First-principles data

solid solution of 15 mol% WSe2 in WS2, Nb-doped at a level of 10^20.6 cm⁻³, after growth at 900 °C with anion share 0.7 by VASP (PBEsol with hybrid band edges) -> log10 of the holes per cm³ 20.60, supersaturation 0.170 eV
solid solution of 20 mol% GaAs in GaP, Be-doped at a level of 10^18.95 cm⁻³, after growth at 1000 °C with anion share 0.45 by our DFT code (r2SCAN) -> log10 of the holes per cm³ 18.95, acceptor level 0.0354 eV, supersaturation -0.760 eV
10^19 cm⁻³ Al-doped 4H-SiC from growth at 1525 °C and anion share 0.8 by VASP (PBEsol) -> log10 of the holes per cm³ 18.25, log10 of the compensating charge per cm³ 13.1, supersaturation -0.658 eV
WS2, doped with 10^20.4 cm⁻³ Nb, grown at 950 °C with anion share 0.85 by HSE06 defect energies with mass action -> log10 of the holes per cm³ 20.40, supersaturation -0.110 eV
SnS grown at 495 °C (anion share 1) with Na at a doping level of 10^19.8 cm⁻³ by our DFT code (r2SCAN) -> log10 of the holes per cm³ 20.10, log10 of the compensating charge per cm³ 13.79, log10 of the solubility per cm³ 20.47, supersaturation -0.212 eV
solid solution of 50 mol% GaSb in AlSb, Zn-doped at a level of 10^17.6 cm⁻³, after growth at 500 °C with anion share 0.27 by our DFT code (r2SCAN) -> log10 of the holes per cm³ 17.53, supersaturation -0.768 eV
GaAs doped to 10^18.3 cm⁻³ with zinc, grown at 720 °C in 10^−1 bar of hydrogen with the anion chemical potential a fraction 0.75 of the way from the anion-poor to the anion-rich limit, and subsequently annealed at 550 °C by VASP (PBEsol) -> log10 of the holes per cm³ 18.30, acceptor level 0.0212 eV, log10 of the compensating charge per cm³ 14.55, supersaturation -0.980 eV
CdTe, doped with 10^18.3 cm⁻³ P, grown at 1000 °C with anion share 0.2 by our DFT code (r2SCAN) -> log10 of the holes per cm³ 18.16, acceptor level 0.0498 eV, supersaturation -0.807 eV
GaP with 47% InP, doped with 10^18.8 cm⁻³ Mg and 10^18.65 cm⁻³ Te, grown at 1000 °C with anion share 0.68 and 10^−4 bar of hydrogen, annealed at 600 °C by HSE (33% exact exchange) defect energies in mass action -> log10 of the holes per cm³ 18.25, log10 of the solubility per cm³ 18.92, supersaturation -0.0905 eV
BP grown at 1100 °C (anion share 0.5) with Be at a doping level of 10^19 cm⁻³ by our DFT code (r2SCAN) -> log10 of the holes per cm³ 18.85, log10 of the solubility per cm³ 19.13, supersaturation -0.0696 eV
BAs grown at 900 °C (anion share 0) with Be at a doping level of 10^19 cm⁻³ by our DFT code (r2SCAN) -> log10 of the holes per cm³ 19.00, acceptor level 0.0464 eV, supersaturation -0.247 eV
ZnTe, doped with 10^16.89 cm⁻³ P, grown at 1000 °C with anion share 0.31 by VASP (PBEsol) -> log10 of the holes per cm³ 18.61, log10 of the compensating charge per cm³ 14.15, supersaturation -1.25 eV
GaP, doped with 10^19.6 cm⁻³ Be, grown at 1000 °C with anion share 0.3 by our DFT code (r2SCAN) -> log10 of the holes per cm³ 19.60, log10 of the compensating charge per cm³ 15.54, supersaturation -0.314 eV
CuI grown at 350 °C (anion share 0.77) with Na at a doping level of 10^17 cm⁻³ by VASP (PBEsol with hybrid band edges) -> log10 of the holes per cm³ 19.17, acceptor level 0.150 eV, log10 of the solubility per cm³ 17.27, supersaturation -0.0339 eV
GaAs grown at 900 °C (anion share 0.6) with Be at a doping level of 10^20.18 cm⁻³ by VASP (PBEsol) -> log10 of the holes per cm³ 20.18, acceptor level 0.0202 eV, supersaturation -0.441 eV
Ge_(1−x)Si_x (x = 50%) doped with 10^19.85 cm⁻³ Ga and grown at 900 °C by HSE (25% exact exchange in Si, 33% in Ge) defect energies with mass action -> log10 of the holes per cm³ 19.85, supersaturation -0.227 eV